First-principles data

RhAl (space group Pm-3m), O migration by the interstitial mechanism by RPBE on rescaled r2SCAN geometries (remark: not checked against measurements) => migration barrier for 3D diffusion without ZPE correction 0.32 eV, migration energy Em for three-dimensional diffusion including r2SCAN ZPE 0.31 eV
4H-SiC (space group P6₃mc, No. 186), tantalum interstitial (Taᵢ), net spin 1 μB at charge +4 and 0 μB at charge +3 by DD-r2SCAN (remark: the same atoms are lower as another defect; an unsure charge correction) => configuration coordinate displacement ΔQ for the +4/+3 transition 2.45 amu^½ Å, largest atomic displacement between the +4 and +3 charge states 0.15 angstrom
Ta (space group Im3̄m, No. 229), free-standing 1.16 nm thick (100) film, 7 atomic layers, 300 K, current along [011] by PBEsol + non-self-consistent spin-orbit coupling on rescaled r2SCAN geometries (remark: not checked against measurements) => ballistic conductance divided by width (Gb/W) 15.4 G₀/nm, ballistic conductance per unit area 1.04 ×10¹⁵ S/m², per-area ballistic conductance ratio (G/A)/(G/A)_bulk 0.577, fraction of bulk conductivity at the same constant scattering time 0.432
wurtzite Al0.75Sc0.25N with Ga on 8.33% of the cation sites, (0001) film at 0% biaxial strain, one quasi-random Al32Sc12Ga4N48 cell by HSE06 on r2SCAN+rVV10 geometries (remark: this method missed its lab check) => computed band gap (counting any defect levels) 4.82 eV